First-principles data

Within DFT-PBEsol, CdTiO3 (space group R32) is found to have a highest zone-centre vibration of the computed cell of 677.8 cm⁻¹.

Within DFT-PBE, InAlGa2As4 (space group P-42m) is found to have a highest zone-centre vibration of the computed cell of 334.3 cm⁻¹ and an energy of mixing from InGa3As4 and InAl3As4 in the P-43m structure of 2.409 meV/atom.

Within DFT-PBE, indium antimonide-I (remark: doubtful) is found to have a highest zone-centre vibration of the computed cell of 160.0 cm⁻¹.

Sc2InGaN4 (space group Pmm2) was studied in DFT-PBEsol, where its highest zone-centre vibration of the computed cell equals 626.6 cm⁻¹.

Within MACE-MPA-0 (machine-learned potential), ordered InAs$_{0.75}$P$_{0.25}$ (space group P$\bar{4}$3m) is found to have a highest zone-centre vibration of the computed cell of 288.8 cm⁻¹ and an energy of mixing from InAs and InP in the F-43m structure of -0.410 meV/atom.

NaLiBaCa5N2 (space group Amm2) was studied in PET-OMAD-S (machine-learned potential), where its highest zone-centre vibration of the computed cell equals 516.0 cm⁻¹ and its energy of mixing from NaLiBa6N2 and NaLiCa6N2 in the P-6m2 structure equals 12.20 meV/atom.

Within PET-OMat-S (machine-learned potential), Hf5CP3N (space group Cm) is found to have a highest zone-centre vibration of the computed cell of 557.4 cm⁻¹ and an energy of mixing from Hf5CN4 and Hf5CP4 in the I4/m structure of 117.9 meV/atom.

ordered CdSe$_{0.75}$Te$_{0.25}$ (space group Pmm2) was studied in DFT-PBE, where its highest zone-centre vibration of the computed cell equals 174.2 cm⁻¹.

ordered ZrSe$_{1.25}$S$_{0.75}$ (space group P1) was studied in DFT-r2SCAN, where its highest zone-centre vibration of the computed cell equals 330.3 cm⁻¹ and its energy of mixing from ZrS2 and ZrSe2 in the P21/c structure equals 17.59 meV/atom.

Al$_{4}$As$_{3}$Ga$_{2}$NP$_{2}$ (space group Cm) was studied in PET-MAD-S 1.6 (machine-learned potential), where its highest zone-centre vibration of the computed cell equals 601.9 cm⁻¹ and its energy of mixing from Ga6NP2As3 and Al6NP2As3 in the Cm structure equals 7.564 meV/atom.

Within PET-MAD-S 1.6 (machine-learned potential), A15 triniobium aluminide is found to have a highest zone-centre vibration of the computed cell of 280.3 cm⁻¹.

Na$_{4}$Li$_{2}$MnCl$_{8}$ (sodium lithium manganese chloride) (space group I4/mmm) was studied in MACE-MPA-0 (machine-learned potential), where its highest zone-centre vibration of the computed cell equals 251.2 cm⁻¹.